Computed values

cubic strontium difluoride (Fm-3m, #225), (111) facet, thickness t = 16.9 Å by rSCAN (remark: doubtful: it includes the strain energy of another functional's geometry) → surface energy γ 0.45 J/m^2 [experimental value: surface energy = 0.356 J/m² (single crystal, (111) face, cleavage)]